Computed values

When CN3Zr4 (space group #164) is calculated with HSE06, the calculated band gap is 0.0 eV.

We ran PBEsol on a (110)-oriented Ag2MgZn surface (space group #225) (thickness t = 4.5 Å) and found that its calculated band gap is 0.0 eV.